First-principles data

[HSE06 on r2SCAN geometries] low-density amorphous InGaZnO4 (5.53 g/cm³), O atom (bonded to 1 In and 2 Ga; 2.94 Å from the defect) at an O vacancy holding two H (charge +2; as one H on metal and a hydroxyl; the missing O was bonded to 2 In and 2 Zn; nearest metals In at 1.9 Å, In at 2.1 Å, Zn at 2.4 Å, Zn at 3.1 Å and Ga at 3.6 Å) (remark: such values missed their lab check; a learned potential made the glass): ¹⁷O quadrupole coupling constant (C_Q) = 6.17 MHz